Computed values

K2BaI4 (Cc) by DFT-HSE06 => theoretical least direct gap 4.88 eV
SnGe4Te5 (Cm) by r²SCAN+rVV10 => theoretical least direct gap 0.40 eV
Sr2IrNbO6 (R32) by DFT-r2SCAN => theoretical least direct gap 1.54 eV
Fe4OS3 (P4mm) by DFT-HSE06 => theoretical least direct gap 1.89 eV